DFT results

Task: estimate the SevenNet-l3i5 (machine-learned potential) result for the (111) surface plane of W (tungsten) (5.5 Å film).
Answer: surface energy γ 5.7 J/m2
As measured, W (Im-3m) has a mean surface energy of 2.8 J/m² (solid-vapor surface).